HISS predicts that an O vacancy near the monoclinic-HfO2(001)/amorphous-SiO2 interface (at a depth of 6.2 Å in amorphous SiO2 from interface 1, 2-fold coordinated by Si) (remark: one site in one model; includes a wider rearrangement of the stack; not converged with the cell's size; the same calculation in HSE06 missed its lab check) has a height of the +2/0 charge-state transition level above the valence band maximum of monoclinic HfO2 of 4.34 eV.